Simulation summary

| Crystal | Symmetry | System | Theory | Result |
|---|---|---|---|---|
| ordered ZnS0.5Se0.5 | No. 122 | - | DFT (LDA) | theoretical smallest direct gap 1.374 eV |
| LaGe5 | No. 71 | ε_biax = +2.25% in the (100) plane | r²SCAN+SOC | volume 21.8 Å³/atom |